Simulation summary

According to r2SCAN on r2SCAN+rVV10 geometries, an F atom (bonded to C; one of 5 alike) of intact adsorbed hexafluoroacetylacetone (enol) on clean monoclinic HfO2(-111) surface (surface coverage 0.76 nm⁻²) (remark: at best metastable, as a reacted form is lower) has a Bader charge on F in the ground state of -0.66 e, a Bader atomic charge q(F) in the core-hole final state, hole charge counted of 0.06 e, a change in adsorbate Bader electron population from the ground state to the core-hole state (overestimates electron transfer) of 0.11 and a max–min spread in initial-state F 1s chemical shifts among like atoms of 0.15 eV.